Crystal, Symmetry, Theory, E_f [eV per atom]
Rh₃Sn, Pmmn, r2SCAN meta-GGA, -0.24